DFT results

Within LDA, N substituting for O (N_O) (site 1 of 9) in TiO [Pm, monoclinic] (1 in 18) is found to have a near-Fermi-level density of states (DOS, window half-width ≈ 0.4 eV) of 0.206 states/eV per atom. Within GGA-PBEsol, Ni3CuAl2 [P4/mmm, tetragonal] (remark: doubtful: the average over energy may be far from the value at the Fermi level itself, and can even change the other way) is found to have a near-Fermi-level density of states (DOS, window half-width ≈ 0.4 eV) of 0.467 states/eV per atom.